Calculated properties

barium strontium zirconium oxide (Ba₅SrZrO₈) [Immm, no. 71] was studied in SOGGA (remark: doubtful: it includes the strain energy of another functional's geometry), where its enthalpy of formation equals -2.81 eV per atom. intermetallic Ti₆Mo₃WAl₂ [I4mm, no. 107] was studied in PBEsol, where its DOS near E_F (about ±0.4 eV) equals 1.000 states/eV per atom, its G_H equals 50.09 GPa, its VRH Young's modulus equals 135.8 GPa, its largest normal-mode wavenumber at the simulation cell's Brillouin-zone center equals 332.2 cm⁻¹, its ΔH_mix relative to Ti₃Mo₂Al (P4/mmm) and Ti₃W₂Al (P4/mmm) equals 0.730 meV per atom and its polycrystalline Poisson's ratio ν (Hill average) equals 0.355. Within HSE06, tin germanide (SnGe₃) [R3m, no. 160] (+1% isotropic strain within the (0001) plane) is found to have a DOS near E_F (about ±0.2 eV) of 0.023 states/eV per atom. Within PBEsol, intermetallic HfTiWSn [P4mm, no. 99] is found to have a mean atomic volume of 18.1 Å³ per atom.